## Ge(111) with one Br on each top Ge atom, etch step (*Ge)3GeBr + H2O(g) + H2O(g) → (*Ge)3Ge(OH) + HBr(g) + H2O(g) (H2O replacing Br, with a second H2O as the proton's relay), 1.25 nm² cell
ωB97M-V//r2SCAN+rVV10 with a CCSD(T) cluster correction results
remark: not checked against measurements
co-adsorption energy of both molecules before reaction (negative if bound): -0.48 eV
reaction energy at infinite separation of both reactants and products: 0.73 eV
reaction energy from the separated reactants to the adsorbed products, before desorption: 0.11 eV
energy to desorb both gaseous products: 0.62 eV

## amorphous SiO2 with 4.1 OH per nm², etch step (*O)3Si(OH) + HF(g) + H2O(g) → (*O)2SiF(OH) + *OH + H2O(g) (HF breaking the Si-O back bond, with H2O as the proton's relay), at a site where one Si atom starts bonded to O at 1.60, O at 1.63, O at 1.64, O at 1.64 Å, 1.45 nm² cell
ωB97M-V//r2SCAN+rVV10 results
remark: not checked against measurements; one patch of a glass that a learned potential made; one site of one small amorphous model; the surface is metastable, as it has a lower form
co-adsorption energy of both molecules before reaction (negative if bound): -1.22 eV
reaction energy at infinite separation of both reactants and products: 0.05 eV
lowest reaction energy found among the sites, separated reactants to separated products: -1.64 eV
reaction energy from the separated reactants to the adsorbed products, before desorption: -0.65 eV

## chlorinated rutile TiO2(110), with 2.6 terminal Cl and 2.6 bridging Cl per nm², etch step *TiCl2 + *O + HF(g) + H2O(g) → *TiCl2-F + *O-H + H2O(g), where F is shared with Ti (HF splitting its H-F bond over TiCl2 and O, with H2O as the proton's relay), at a site where one Ti atom starts bonded to O at 1.83, O at 1.84, O at 1.96, O at 2.01, Cl at 2.47, Cl at 2.50 Å, 1.15 nm² cell
ωB97M-V//r2SCAN+rVV10 results
remark: not checked against measurements; includes the strain of a crowded layer; sensitive to the slab's thickness
co-adsorption energy of both molecules before reaction (negative if bound): -2.21 eV

## amorphous Si3N4 functionalized with NH2 (4.3/nm²) and NH (4.3/nm²), etch step (*N)2SiF2 + HF(g) + HF(g) → (*N)SiF3 + *NH + HF(g) (HF breaking the Si-N back bond, with a second HF as the proton's relay; once the site has reacted with 1 HF), at the Si that starts bonded to F at 1.59, F at 1.60, N at 1.71 and N at 1.73 Å, whose 1.71 Å bond breaks, 1.16 nm² cell
rev-vdW-DF2//r2SCAN+rVV10 results
remark: not checked against measurements; a proton is already shared or passed in the adsorbed state; one patch of a glass that a learned potential made; one site of one small amorphous model; the surface is metastable, as it has a lower form
co-adsorption energy of the two reactant molecules (negative if bound): -1.55 eV